First-principles data

Compound & Space group & Case & measured & Method & Formation energy [eV per atom] \\
\hline
tetragonal aluminum tin arsenide Al2SnAs2 & I41md, no. 109 & - & - & r2SCAN+rVV10 & -0.3 \\
monoclinic copper magnesium aluminum telluride CuMgAlTe3 & P21/c, no. 14 & - & - & r2SCAN+rVV10 & -0.5 \\
orthorhombic hafnium tin oxide Hf2SnO6 & Pbcn, no. 60 & - & - & r2SCAN+rVV10 & -3.2 \\
monoclinic AlF2LuO2 & C2/c, no. 15 & - & - & r²SCAN & -3.8 \\
orthorhombic AgFKNO3 & Imm2, no. 44 & - & - & r²SCAN & -1.1 \\
BaSiF6 & F-43m & - & BaSiF6 (R-3m): formation enthalpy = -3.749 eV/atom (298 K) & r²SCAN & -3.8 \\
trigonal C2Hf2NTa & P-3m1, no. 164 & - & - & r²SCAN & -1.3 \\
trigonal FLiMnO & P3m1, no. 156 & - & - & r2SCAN+U & -2.5 \\
monoclinic hafnium nickel boride Hf4NiB & Pc, no. 7 & - & - & r²SCAN & -0.4 \\
Mo2B2O9 & P21/c & - & - & r²SCAN & -2.2 \\
monoclinic HfSbSe6Ti & C2/m, no. 12 & - & - & r2SCAN+rVV10 & -1.0 \\
tetragonal lanthanum sulfide La2S5 & P42/mnm, no. 136 & - & - & r2SCAN+rVV10 & -1.8 \\
rhombohedral Po2SSb2 & R-3m, no. 166 & - & - & r2SCAN+D4 & -0.1 \\
monoclinic indium boride In4B & P2/m, no. 10 & - & - & r²SCAN & 0.1 \\
cubic calcium lanthanum oxide CaLaO2 & Fd-3m, no. 227 & - & - & r²SCAN & -3.1 \\
monoclinic PRuSe & P21/c, no. 14 & - & - & r2SCAN+rVV10 & -0.6 \\
monoclinic Cu2GeO5Pd & P2/m, no. 10 & - & - & r²SCAN & -1.1 \\
triclinic Al2N5PZn2 & P1, no. 1 & - & - & r2SCAN+rVV10 & -1.1 \\
tetragonal H3IrO2Th2 & I4mm, no. 107 & - & - & r2SCAN+rVV10 & -1.9 \\
monoclinic B2NTi4 & C2/m, no. 12 & - & - & PBEsol & -1.1 \\
orthorhombic bismuth scandium oxide BiSc3O6 & P212121, no. 19 & - & - & r2SCAN+rVV10 & -3.2 \\
orthorhombic BiS5Sb2 & Imm2, no. 44 & - & - & r2SCAN+rVV10 & -0.3 \\
monoclinic manganese molybdate & P21, no. 4 & - & MnMoO4 (C2/m): formation enthalpy = -284.8 kcal/mol (298 K, solution calorimetry) & r2SCAN+U & -2.0 \\
monoclinic calcium indium oxide CaIn2O2 & Cm, no. 8 & - & - & r²SCAN & -1.9 \\
monoclinic aluminum molybdenum nitride AlMo3N5 & P2/c, no. 13 & - & - & r²SCAN & -0.8 \\
rock-salt ZrC & Fm-3m & no spin & ZrC (Fm-3m): formation enthalpy = -207.1 kJ/mol, or -1.073 eV/atom (298 K) & r²SCAN & -1.0 \\
tetragonal iron aluminum germanide Fe6Al9Ge & P4mm, no. 99 & - & - & PBEsol & -0.3 \\
rhombohedral intermetallic Zr2Mn3Be14 & R-3m, no. 166 & NM calculation & - & r²SCAN & 0.0 \\
rhombohedral niobium aluminum carbide NbAl2C3 & R3m, no. 160 & - & - & r2SCAN+rVV10 & 0.1 \\
La2FeS4 & P2/c & - & - & r2SCAN+rVV10 & -1.9 \\
hexagonal NPTi2 & P63/mmc, no. 194 & - & - & r2SCAN+rVV10 & -1.6 \\
Bi2PdHfSe6 & P21/m & - & - & r2SCAN+rVV10 & -0.7 \\